Compound & Symmetry & Case & Method & Remark & Result \\
\hline
monoclinic Ga1 In1 Se2 & Cm & - & PBE+D3(BJ) & - & harmonic average of the effective mass of holes over crystal directions 0.130 m_e \\
rhombohedral Bi1 Sb1 Se3 & R3m & two-dimensional (2D) nanosheet, 1 layer & DFT-LDA & - & ionization energy 5.9 eV \\
hexagonal germania (0001) surface & - & 9.6 Å film & DFT (PBE) & - & ionization energy 8.2 eV \\
hexagonal La2 S1 Se2 (112̄0) surface & P6̄m2 & 7.0 Å film & DFT (PBE) & - & computed min. direct gap 0.809 eV \\
β-AlGaO3 & C2/m & - & DFT (PBE) & - & ΔE_f -2.4 eV per atom \\
monoclinic Al1 In2 N4 Sc1 & Cm & - & DFT (PBEsol) & - & modulus of rigidity (Hill average) 56.68 GPa; E_Hill 151.1 GPa; Poisson's ratio (Hill) 0.333; longitudinal acoustic velocity (polycrystalline average) 6.473 km s⁻¹; polycrystalline shear wave velocity 3.242 km s⁻¹ \\
orthorhombic Ga2 Ge2 Sc1 Zr1 (010) surface & Amm2 & 7.7 Å film & r2SCAN meta-GGA & - & electronic DOS in a window of about ±0.2 eV centered on the Fermi energy 0.473 states/eV per atom \\
InGaZnO4 & R3m & neutral Ga-on-In antisite, 28-atom cell, from the pure elements & WC & doubtful: it includes the strain energy of another functional's geometry & energy of formation -0.3 eV \\
InGaAl2O6 & R3 & - & r2SCAN meta-GGA & - & unit cell dimension a 4.997 angstrom; unit-cell parameter c 13.56 angstrom \\
PbSi3Sn4 & Cm & - & DFT (PBEsol) & - & mean atomic volume 29 Å^3/atom \\
orthorhombic Ir1 O4 Ti1 & Cmmm & V(Ti)[0] center, 24-atom cell, from the pure elements & r2SCAN meta-GGA & doubtful: it includes the strain energy of another functional's geometry & energy of formation 10.6 eV \\
tetragonal Ag2 Au1 Ti1 (110) surface & P4/mmm & 9.5 Å film & SevenNet-0 (machine-learned potential) & - & specific surface energy 0.6 J/m² \\